| Compound | Space group | Method | Calculated E_g (direct) [eV] | Calculated energy gap including spin-orbit interaction [eV] |
|---|---|---|---|---|
| C9H14CdN3NaO10 | P-1, no. 2 | HSE06 hybrid DFT | 6.36 | 6.28 |